First-principles data

| compound | space group | theory | remark | mixing enthalpy with respect to P4/mmm TiCoAl5 and P4/mmm NiCoAl5 [meV per atom] |
|---|---|---|---|---|
| TiNiCo2Al10 | I4/mmm | MS2 | doubtful: it includes the strain energy of another functional's geometry | 20.93 |